First-principles data

PBEsol on rescaled r²SCAN geometries run on disilicon dinitride oxide (space group Cmc2_1, No. 36), cleavage fracture on (100) planes, sinoite structure, axes c < b < a, cut through an atomic plane whose atoms are shared between the two sides, O-terminated on both (remark: not checked against measurements; may be of another magnetic state; may depend on the slab's thickness; the clean faces are a reconstruction, which may need heat to form; the slab may have begun to change phase, so it may depend on the thickness) finished: relaxed cleavage energy (sum over both faces, 1×1 cell) = 4.08 J/m^2